First-principles data

Hf2Pd2Au (space group Cmcm), (001) surface, 9.7 Å film
functional: PET-MAD-S 1.6 (machine-learned potential)
remark: doubtful
surface energy: 1.6 J/m²